Calculated properties

- intermediate in the aqueous cleavage of the Si-C bond of SiF3-CH2Si(OH)3 (a cluster model of SiC or SiCO) by water, 3 further explicit waters, in pure water, associative path; at this point: adduct: ωB97M-V/SMD//B3LYP-D4 WBI of the Si–C bond to the leaving group 0.76, q_IAO(central Si) 1.94 e, IAO-derived partial atomic charge on the C being displaced -1.20 e, WBI of the newly formed Si–O bond 0.55
- β-gallium oxide, lithium on the gallium site adjacent to hydrogen in an interstitial position (Li_{Ga}–Hᵢ), on the Ga site with 4 O neighbours at a mean 1.84 Å, net spin 2 μB at charge +1 and 1 μB at charge 0: HSE06 + one-dimensional multiphonon theory (remark: the carrier changes its orbital on the way; from an extrapolated curve; other routes probably dominate; such values missed their lab check badly, and real capture can be far faster) direct multiphonon electron capture cross-section at 300 K, charge state +1 8.5e-23 cm², direct multiphonon electron capture cross-section at 150 K, charge state +1 1.1e-23 cm², direct multiphonon electron capture cross-section at 450 K, charge state +1 7.7e-22 cm², direct multiphonon electron capture coefficient at 300 K for the defect in charge state +1 1.9e-15 cm³/s, activation energy of the electron capture cross-section near 300 K, charge state +1 0.12 eV
- Hf(NMe2)4 adsorbed on bare tetragonal SrTiO3(001), TiO2-ended, coverage 0.83 per nm², intact: r²SCAN+rVV10 (remark: partly dissociated, with a bond stretched by over 18%; the real surface's reconstruction is left out; at best metastable, as a reacted form is lower in r2SCAN+rVV10; a bond of the surface opens) shortest Hf(adsorbate)-O(surface) bond length 2.10 angstrom, shortest N(adsorbate)-Ti(surface) bond length 2.05 angstrom, largest-magnitude change in Hf-N bond length on adsorption (signed) 0.413 angstrom, largest-magnitude change in C-N bond length on adsorption (signed) 0.031 angstrom, largest-magnitude change in C-H bond length on adsorption (signed) -0.014 angstrom
- H-transfer step from adsorbed CH₃NC(CH₃)NCH₂ to the Cu(111) surface, CH₃NC(CH₃)NCH₂* → CH₃NC(CH₃)NCH* + H*: optB88-vdW//rev-vdW-DF2 (remark: the same calculation in rev-vdW-DF2 missed its lab check) E_a from the adsorbed reactant 1.23 eV, transition-state level on the energy profile, with the gas-phase reactant as zero -0.33 eV
- amorphous In-Zn-O with In:Zn = 5:1, O atom (bonded to 2 In and 2 Zn at 1.97 to 2.34 Å), defect-free, quenched sample 4: r²SCAN (remark: such values missed their lab check; a learned potential made the glass) C_Q (e²qQ/h) of ¹⁷O 2.34 MHz, EFG tensor asymmetry 0.77
- alpha-calcium fluoride, sulfur in an interstitial position (Sᵢ), in the lowest form on its migration path: PBEsol (remark: a rival form or path lies close; not checked against measurements) minimum eigenvalue of the elastic dipole tensor P(q = +2), electron chemical potential at the VBM (positive for a defect that expands the host) 15.3 eV, elastic dipole tensor, middle principal component, q = +2, E_F at VBM, positive if the defect expands the lattice 15.3 eV, maximum eigenvalue of the elastic dipole tensor P_ij for q = +2 and E_F = E_VBM (positive = expansive) 16.9 eV
- rutile TiO2 with 1 In for Ti and 1 Cl for O in 16 formula units, lowest arrangement found, stress-free, space group Cm, the ideal rutile cell's axes a ≤ b: PBEsol (remark: the same calculation in PBEsol on the r2SCAN+rVV10 structure missed its lab check; the rutile cell can't hold a distortion that may lower it) high-frequency dielectric constant along a 6.62, high-frequency relative permittivity ε_∞ in the b direction 6.54, c-axis electronic dielectric constant 8.02
- amorphous In-Zn-O with In:Zn = 1:5, Zn atom (bonded to 4 O; 1.73 Å from the defect) at an O vacancy (charge +2; the missing O was bonded to 1 In and 3 Zn; nearest metals Zn at 1.7 Å, Zn at 1.9 Å, Zn at 2.5 Å, In at 2.7 Å and Zn at 3.3 Å): r²SCAN (remark: such values missed their lab check; a learned potential made the glass; includes a lasting rearrangement of the glass) QCC C_Q for Zn-67 11.0 MHz, EFG tensor asymmetry 0.61
- ferroelectric orthorhombic hafnium oxide, interstitial oxygen adjacent to interstitial oxygen (Oᵢ–Oᵢ), charge -1, spin 1/2, about C1 symmetry, nucleus: Hf with 7 O at 2.05 to 2.24 Å, 2.05 Å from the atom with the most spin: r²SCAN on HSE06 geometries (remark: this charge is never the stable one; the electron may be partly the host's own) net unpaired spin inside the atomic Voronoi polyhedron -0.009 electrons
- splitting of chemisorbed CH₃CNCH₃ into adsorbed CH₃NCCH₂ and a hydrogen adatom on Al-terminated Ni₂Al₃(101̄1): rev-vdW-DF2 (remark: this method missed its lab check) E_a from the adsorbed reactant 1.15 eV
- gas-phase oxidative addition RhCp + HF → RhHCpF: CCSD(T)//ωB97X-D3(BJ) (remark: the same calculation in ωB97M-V missed its lab check on activation energies; its basis overbinds saddles with such heavy atoms, so the barrier is probably too low) enthalpy barrier at 298 K with respect to the free reactants on the triplet potential energy surface 38.6 kJ/mol
- monoclinic zirconia (P2₁/c), lanthanum on the zirconium site adjacent to tantalum on the zirconium site (LaZr–TaZr), charge -1, spin 1/2, about C1 symmetry, nucleus: La with 7 O at 2.27 to 2.46 Å, part of the defect, 3.38 Å from the atom with the most spin: HSE06 net unpaired spin inside the atomic Voronoi polyhedron 0.002 electrons, atomic f spin population ρ_f (PAW sphere) 0.001 electrons
- bare W(110), band of the bend of CH bonded to two C and Ru (the 5th highest in wavenumber of 6 such; 2 modes per cell) at the reacting site after the step RuCp2 → Ru(C5H5)* + C5H5*, 1.1 nm² cell: rev-vdW-DF2 (remark: not checked against measurements; the product may have lower forms) infrared intensity per cell for polarization perpendicular to the surface 0.0 km/mol
- α-alumina (R3̄c), hafnium on the aluminum site adjacent to hydrogen in an interstitial position (Hf_{Al}–Hᵢ), charge +1, spin 1/2, about C1 symmetry, nucleus: O with 3 Al at 1.86 to 1.99 Å, 1 Hf at 2.00 Å and 1 H at 2.10 Å, 2.1 Å from the atom with the most spin, mean of 2 alike: HSE06 (remark: this charge is never the stable one; the sign means little, as η is near 1) ¹⁷O quadrupolar coupling constant C_Q 2.26 MHz, asymmetry parameter of the electric-field-gradient (EFG) tensor 0.91
- Au on Si's site with added H near the interface of HfO2/SiO2 on Si0.75Ge0.25(001) strained to Si, 3.0 Å into the Si0.75Ge0.25 from interface 1, the upper (001) face of Si0.75Ge0.25 against SiO2: HSE06 (remark: one site in one model; not checked against measurements) H binding energy at fixed charge state q = +1 (free-atom reference, positive = bound) 2.11 eV, H binding energy at fixed charge state q = 0 (free-atom reference, positive = bound) 2.16 eV, H binding energy at fixed charge state q = -1 (free-atom reference, positive = bound) 1.87 eV, H binding energy at fixed charge state q = -2 (free-atom reference, positive = bound) 1.96 eV, binding energy of H in the p-type limit (E_F at the Si₀.₇₅Ge₀.₂₅ VBM, free-atom reference, positive if bound) 2.16 eV, binding energy with respect to free atomic hydrogen for a mid-gap Fermi level in Si₀.₇₅Ge₀.₂₅ (positive means favourable) 1.94 eV
- clean (110) surface of GaP, neutral B atom on Ga's site, 1.25 nm² cell: r²SCAN+rVV10 average B–host bond length in the topmost atomic layer 1.96 angstrom, average bond length between B in the second atomic layer and its host neighbors 2.05 angstrom, mean B–host bond distance with B in the 3rd atomic layer 2.06 angstrom, average bond length between B and its host neighbors in the fourth atomic layer 2.06 angstrom, d_avg of the B–host bonds with B in atomic layer 6 2.07 angstrom
- diamond cubic silicon, substitutional germanium adjacent to substitutional tellurium (GeSi–TeSi), net spin 1 μB at charge +1 and 0 μB at charge 0: r²SCAN (remark: depends on the cell's size; from an extrapolated curve; such barriers missed their lab check, and real ones can be far lower) classical barrier for electron capture at charge state +1 (configuration-coordinate diagram) 0.27 eV
- otherwise bare GaN(101̄0) surface with one Si in the nearest same-type top site not bonded to the site, reaction CH3* + H* → CH4(g) (recombinative desorption) at two bonded surface atoms (Ga-CH3 and N-H), 1.32 nm² cell: rev-vdW-DF2//r²SCAN+rVV10 (remark: not checked against measurements) ΔE_rxn (separated products) 1.51 eV, E_rxn, adsorbed final state, no desorption 1.31 eV, ΔE_des of the gaseous product 0.20 eV
- interstitial O in amorphous In-Ga-Zn oxide (In:Ga:Zn = 1:2:1), mean over sites: HISS (remark: a learned potential made the glass; not checked against measurements; it may sooner change its charge at most sites; a lower hop is often missed) lowest single-hop barrier (charge 0, the O-O bond passes to another pair of O) 1.92 eV
- bare Pd(111) surface, ordered monolayer of the phosphonic acid C8H19O3P (R-PO(OH)2 → RPO3H* + ½ H2, R = octyl), 4.36 molecules per nm², 2 per cell: r²SCAN+rVV10 on rev-vdW-DF2 geometries (remark: this kind of calculation missed its lab check; r2SCAN+rVV10's magnetism here may be an artefact; such changes were mostly too negative) work function shift ΔΦ on coating -1.22 eV
- gaseous SI, name: sulfur monoiodide: binary-encounter-Bethe (BEB) theory on G0W0 levels//ωB97X-D3(BJ) (remark: not checked against measurements) k_iz (Maxwellian, T_e = 2 eV) 4.8e-16 m³/s, k_iz (Maxwellian, T_e = 3 eV) 3.4e-15 m³/s, k_iz (Maxwellian, T_e = 5 eV) 1.9e-14 m³/s, k_iz (Maxwellian, T_e = 10 eV) 8.3e-14 m³/s
- the reaction Ru(acac)2(CO)2* → Ru(acac)(CO)2* + acac* on Al-terminated RuAl(100) precovered with 11.2 H per nm², 1.61 nm² cell, acac: acetylacetonate: rev-vdW-DF2 (remark: this method missed its lab check on clean surfaces' barriers; the saddle is mainly another motion than the bond's breaking) E_a from the adsorbed reactant 0.62 eV
- amorphous In-Ga-O with In:Ga = 1:1, O atom (bonded to 3 In; 3.25 Å from the defect) at interstitial H (charge -1; as H on metal; nearest metals Ga at 1.8 Å, In at 2.1 Å, In at 2.3 Å, In at 3.0 Å and Ga at 3.3 Å): LAK on r²SCAN geometries (remark: such values missed their lab check; a learned potential made the glass; usually not the lowest form at this charge) C_Q (e²qQ/h) of ¹⁷O 4.42 MHz
- amorphous Ga-Zn-O with Ga:Zn = 1:2, O atom (bonded to 1 Ga and 3 Zn at 1.86 to 2.13 Å), defect-free, quenched sample 3: r²SCAN (remark: such values missed their lab check; a learned potential made the glass) C_Q (e²qQ/h) of ¹⁷O 2.71 MHz, EFG tensor asymmetry 0.79
- c-boron nitride, molybdenum interstitial migration, path: the lowest for long-range travel, charge +2: r²SCAN (remark: not checked against measurements) E_m 1.71 eV
- OH-terminated amorphous SiO₂ (4.1 OH nm⁻²), Si atom (in a molecule with no bond to the surface; bonded to O and 3 C) of intact adsorbed SiMe3(OH), coverage 0.69 per nm²: r²SCAN+rVV10 (remark: one small patch, and a learned potential made the glass; the surface is metastable, as it has a lower form) bond length d(Si-O) 1.68 angstrom, bond length d(Si-C) 1.86 angstrom, z − z(top heavy atom of the adsorbate-free surface) 0.1 angstrom
- second transition state in the aqueous cleavage of the Si-O bond of Si(OH)3-OC2H5 (a cluster model of deposited SiO2) by OH⁻, 3 further explicit waters, etchant at 1 mol/L, associative path; at this point: Si-O breaks: ωB97M-V/SMD//B3LYP-D4 WBI of the Si–O bond to the leaving group 0.19, q_IAO(central Si) 1.90 e, IAO-derived partial atomic charge on the O being displaced -0.73 e
- CH₃C(O)CHC(CH₂)O loss from adsorbed Ir(CH₃C(O)CHC(CH₂)O)(acac)2 to give Ir(acac)2* + CH₃C(O)CHC(CH₂)O* on Ir(100), acac: acetylacetonate: RPBE//rev-vdW-DF2 (remark: the barrier may be too low, as DFT didn't follow the whole path) E_a from the adsorbed reactant 0.25 eV
- missing oxygen atom in amorphous In-Ti oxide with an In-to-Ti atomic ratio of 5:1, Fermi level at the conduction band minimum, against ½O2: HISS (remark: a learned potential made the glass; not checked against measurements; single trapped electrons weren't searched, and may be lower in hybrids) standard deviation of the site-dependent formation energy for the charge state q = +2 0.52 eV
- dissociation of Si₂H₆* into SiH₃SiH₂* and H* on the Si-terminated HfSi(210) surface (lattice parameters b < c < a): r²SCAN+rVV10//rev-vdW-DF2 (remark: the same calculation in rev-vdW-DF2 missed its lab check) transition-state level on the energy profile, with the gas-phase reactant as zero -1.66 eV
- OH/H-terminated GaN(101̄0) (OH on every top Ga, H on every top N) with 2.0 OH nm⁻² exchanged for Br, reaction OH(surface) + HBr(g) → Br(surface) + H2O(g), 0.99 nm² cell: rev-vdW-DF2//r²SCAN+rVV10 (remark: not checked against measurements) avg. reaction energy, zero to current coverage -0.62 eV, average reaction energy from 1.0 per nm² to this coverage -0.59 eV
- gas-phase dissociative ionization e⁻ + YCp2H → YCp2⁺ + H + 2 e⁻: PBE0-D3(BJ)//ωB97X-D3(BJ) (remark: not checked against measurements) 0 K thermochemical limit for the reaction 7.76 eV